r2SCAN+rVV10 with spin–orbit coupling run on CH_Se in free-standing monolayer 1T-ZrSe2 (remark: depends on the cell's size; one charge is never the lowest in HSE06 (negative U); such values missed their lab check) finished: charge-state transition level (+/0) referenced to the VBM = -0.49 eV, charge-state transition level (+/0) under the CBM = 1.18 eV, ε(+1/0) − E_vac = -6.33 eV
HISS run on beta-Si3N4 (P63/m), Ge on Si's site next to P on Si's site, net spin 1 μB at charge -2 and 0 μB at charge -3 (remark: it has rearranged away from the named sites; one charge is never the lowest (negative U); the pair isn't bound at some charges; such values missed their lab check) finished: vertical photoionization energy for electron emission from charge state -3 = 2.82 eV, vertical emission energy for radiative hole capture at charge state -3 = 3.80 eV, vertical hole photoionization energy of the defect in charge state -2 = 6.59 eV
r2SCAN+rVV10 run on WF6 on GaAs(100)-(2×2) whose top layer is As dimers, each capped by one H, coverage 0.78 per nm², intact finished: adsorption-induced deformation energy of the surface = 0.25 eV, E_def(adsorbate) = 1.17 eV, interaction energy between the distorted adsorbate and distorted surface = -1.82 eV, nonlocal dispersion contribution to the adsorption energy = -0.34 eV
PBEsol ΔSCF on r2SCAN+rVV10 geometries run on GaN(10-10) surface with every topmost Ga capped by one NH2 and every topmost N by one H, O atom (in C2H3O2, which has no bond to the surface; bonded to C; accepting 2 H bonds from N; one of 2 alike) of reacted acetic acid (split into C2H3O2 (with no bond to the surface) and H (on N)), coverage 1.01 per nm² (remark: its lab check passed, but had no case like this; other products may be lower) finished: O 1s BE (vs. E_vac of the adsorbate-free surface, one-point calibration to experiment) = 535.01 eV
r2SCAN+rVV10 run on hydroxylated monoclinic ZrO2(001) (bridging OH density 7.5 nm⁻²), band of the Zr-O stretch of O bonded to Mo and Zr (one mode per cell) at the reacting site after the step O-H* + MoO2Cl2 → O-MoO2Cl* + HCl, 1.1 nm² cell (remark: the product may have lower forms; less sure, as it couples to atoms that were held) finished: band composition (share of the assigned motion) = 32 %
r2SCAN+rVV10 run on clean Al(111) surface, band of the Al-F stretch of F bonded to two Al (one mode per cell) at the reacting site after the step MoF6 → MoF5* + F*, 1.1 nm² cell (remark: such values missed their lab check in r2SCAN+rVV10; the product may have lower forms) finished: wave number (harmonic) = 480 cm⁻¹
r2SCAN meta-GGA run on amorphous 4:1:1 indium-gallium-zinc oxide, In atom (bonded to 5 O; 3.31 Å from the defect) at an O vacancy with one H 2.6 Å away (charge -1; as H on metal; the missing O was bonded to 3 In and 1 Zn; the metals nearest to the vacant site are Ga at 1.7 Å, In at 1.7 Å, In at 2.5 Å, In at 2.9 Å and Zn at 3.2 Å) (remark: such values missed their lab check, which had only other elements; a learned potential made the glass; metals trap two of the electrons, and in HSE06 such forms are almost never as stable as charge +1; the sign means little, as η is near 1) finished: ¹¹⁵In quadrupolar coupling constant C_Q = 67 MHz, quadrupolar asymmetry = 0.99
HSE06 on r2SCAN geometries run on indium gallium oxide (amorphous, 1 In per 1 Ga), In atom (bonded to 6 O; 2.90 Å from the defect) at an O vacancy with one H 2.4 Å away (charge -1; as H on metal; the missing O was bonded to 1 In and 2 Ga; the metals nearest to the vacant site are Ga at 1.3 Å, In at 1.9 Å, Ga at 2.2 Å, Ga at 3.6 Å and In at 3.6 Å) (remark: such values missed their lab check, which had only other elements; a learned potential made the glass; metals trap two of the electrons, and in HSE06 such forms are almost never as stable as charge +1) finished: ¹¹⁵In quadrupolar coupling constant C_Q = 199 MHz
G0W0@ωB97X-D3(BJ)//ωB97X-D3(BJ) run on gaseous Cu(acac)2, name: bis(acetylacetonato)copper (remark: not checked against measurements) finished: IE of occupied level 49, numbered from the top with degenerate levels merged = 19.2 eV, IE of occupied level 50, numbered from the top with degenerate levels merged = 22.5 eV, IE of occupied level 51, numbered from the top with degenerate levels merged = 23.8 eV, IE of occupied level 52, numbered from the top with degenerate levels merged = 24.5 eV, IE of occupied level 53, numbered from the top with degenerate levels merged = 31.2 eV, IE of occupied level 54, numbered from the top with degenerate levels merged = 31.6 eV
r2SCAN meta-GGA run on quartz (silicon dioxide) (P3221, trigonal), Na-Hf pair (Na_i–Hf_Si), net spin 1 μB at charge 0 and 0 μB at charge -1 (remark: one charge is never the lowest (negative U); such energies were too low in their lab check) finished: vertical photoionization energy for electron emission from charge state -1 = 4.42 eV, vertical emission energy for radiative hole capture at charge state -1 = 2.19 eV
r2SCAN+rVV10 run on W(110)/w-ZnO(0001)/W(110) capacitor in short circuit, 8 cation planes thick, bcc W strained to fit the film, single domain, at the interface that the polarization points toward (remark: not checked against measurements; an interface reacted; the film reconstructed here) finished: O(film)–W(electrode) contacts per unit interface area = 13.3 per nm², smallest interatomic separation between film-side O and electrode-side W = 2.03 Å, mean contact distance d(O_film–W_electrode) = 2.12 Å, Zn(film)–W(electrode) contacts per unit interface area = 31.0 per nm², smallest interatomic separation between film-side Zn and electrode-side W = 2.66 Å, mean contact distance d(Zn_film–W_electrode) = 2.89 Å
ωB97M-V/C-PCM//B3LYP-D4 run on aqueous reaction between the HF2⁻ anion and SiH(SiH3)(OH)-H (a cluster analogue of silicon) that breaks the Si–H bond, 3 further explicit waters, etchant at 1 mol/L, associative path (remark: this method missed its lab check; the change with temperature is unreliable) finished: decadic logarithm of the Eyring–Polanyi rate per bond in s⁻¹ at 80 °C with etchant at 1 mol dm⁻³ = 2.8
rev-vdW-DF2 run on the reaction SiHF2* → SiHF* + F* on Pt(111) (remark: this method missed its lab check) finished: activation energy from the adsorbed reactant = 1.65 eV
r2SCAN+rVV10 run on clean Mo(110) surface, band of the C-H stretch of CH3 bonded to Al and Mo (the lower in wavenumber of 2 such; one mode per cell) at the reacting site after the step AlHMe2 → AlMe2* + H*, 1.1 nm² cell (remark: the product may have lower forms) finished: mean length of the bonds involved in the stretch = 1.120 Å, Cartesian interatomic force constant along the bond = 23.4 eV/Å²
r2SCAN+rVV10 run on Al- and Cl-doped o-ZrO2 (Pca2₁), Al on 6.25% of cation sites and Cl on 3.12% of anion sites, stress-free, one quasi-random Zr30Al2O62Cl2 cell, uniform polarization reversal with oxygen crossing the cation planes, through Pbcm finished: saddle-point volume per cation site = 33.43 Å³, calculated band-gap energy (at the transition state) = 4.1 eV
PBE0-D3(BJ)//ωB97X-D3(BJ) run on the gas-phase oxidative addition Rh(acac) + H2S → RhH(acac)(SH), acac: acetylacetonate (remark: the same calculation in ωB97M-V missed its lab check on activation energies; a ground state's spin is unsure; part of the path wasn't followed, so the barrier may be higher) finished: transition-state enthalpy at 298 K relative to the separated reactants, triplet path = -85.9 kJ mol⁻¹
rev-vdW-DF2//r2SCAN+rVV10 run on Pd(111) with 1.0 F per nm² on its terrace, etch step *PdF + *F → PdF2(g) (the Pd is an adatom, and takes F from the terrace), 1.05 nm² cell (remark: not checked against measurements; its electronic state is in doubt; the open-shell product is less sure) finished: energy of reaction with the products at infinite separation = 2.27 eV, energy of the desorbed gaseous product relative to its adsorbed state = 3.06 eV
transition-state theory with Eckart tunneling on PBE0-D3(BJ)//ωB97X-D3(BJ) run on gas-phase reaction CpRh(C4H6) + HCl → Rh(CH2CHCHCH2)Cl + C5H6 (remark: the same calculation in ωB97M-V missed its lab check on rates; part of the path wasn't followed, so the barrier may be higher) finished: log₁₀ of the rate coefficient in cm³ molecule⁻¹ s⁻¹ at 100 °C in the high-pressure limit = -26.2, log₁₀ of the rate coefficient in cm³ molecule⁻¹ s⁻¹ at 200 °C in the high-pressure limit = -23.4, log₁₀ of the rate coefficient in cm³ molecule⁻¹ s⁻¹ at 300 °C in the high-pressure limit = -21.6, log₁₀ of the rate coefficient in cm³ molecule⁻¹ s⁻¹ at 400 °C in the high-pressure limit = -20.3
HISS run on Al vacancy near the pseudomorphic Al0.5Ga0.5N/GaN(0001) interface, 6.0 Å into the Al0.5Ga0.5N from interface 2, the N face, (000-1), of GaN against Al0.5Ga0.5N, at a site bonded to 4 N, Fermi level at the VBM of GaN, against fcc Al (remark: one site in one model; the defect moves or rebonds away from this site; a hybrid's energy for a metal is a doubtful reference; not checked against measurements) finished: formation energy for a defect charge of +2 = 8.48 eV
PBEsol on rescaled r2SCAN geometries run on titanium monosilicide (Pnma, orthorhombic), freestanding nanowire (growth direction [100], diameter 1.02 nm), 36 atoms per repeat, as Ti18Si18 (remark: not checked against measurements) finished: formation energy per atom relative to the parent bulk crystal at 0 K = 0.849 eV atom⁻¹, surface excess energy based on nominal area at 0 K = 2.38 J/m2
HSE06 hybrid DFT run on monoclinic hafnium dioxide, Ta-Sr pair (Ta_Hf–Sr_Hf), in its lowest form at each charge (remark: the supercell may bias an open shell's anisotropy; not checked against measurements) finished: formation energy change ΔE_form at the VBM for defect charge -2 and a -1.5% hydrostatic change in cell volume = 239 meV, formation energy change ΔE_form at the VBM for defect charge -2 and a +1.5% hydrostatic change in cell volume = -224 meV, change in defect formation energy at -2% biaxial strain in the (001) plane for charge state -2, with the Fermi level at the VBM = 617 meV, change in defect formation energy at +2% biaxial strain in the (001) plane for charge state -2, with the Fermi level at the VBM = -543 meV, formation energy relative to the unstrained crystal at -1% strain under [100] uniaxial stress, charge -2, Fermi energy at the valence band edge = 149 meV, formation energy relative to the unstrained crystal at +1% strain under [100] uniaxial stress, charge -2, Fermi energy at the valence band edge = -155 meV
DFT-LDA run on TiO2 (brookite, 16 f.u.) with In-for-Ti substitution (×2) and O vacancy (×1), lowest arrangement found, stress-free (remark: the same calculation in r2SCAN+rVV10 missed its lab check; the rutile cell can't hold a distortion that may lower it; these methods wrongly put other TiO2 phases below rutile; the brookite cell's phonons weren't tested) finished: ΔE_tot w.r.t. the rutile-type phase = -22.9 meV per formula unit
r2SCAN+rVV10//rev-vdW-DF2 run on SiH3Cl* → SiH2Cl* + H* on the Si-terminated Mo3Si(110) surface with 3.7 PF3/nm² preadsorbed, 1.35 nm² cell (remark: the same calculation in rev-vdW-DF2 missed its lab check on clean surfaces' barriers; the layer rearranges into a higher form than its reference, and a lower one may exist) finished: activation energy from the adsorbed reactant = 0.27 eV, reverse reaction barrier with respect to separately adsorbed products = 0.32 eV, E_a,app (from the gas-phase reactant) = -0.78 eV, ΔΔE_TS (covered − clean, each vs. gas phase) = 0.71 eV
r2SCAN with HSE06 band edges + a polaron self-interaction correction run on inverse spinel dizinc stannate (P4122, tetragonal), W atom occupying a Sn lattice site (remark: spin-orbit coupling matters here, and is left out; less sure for a partly filled d or f shell; the host's gap may be too narrow) finished: charge-state transition level (2+/+) referenced to the VBM = 2.27 eV, charge-state transition level (2+/+) under the CBM = 1.00 eV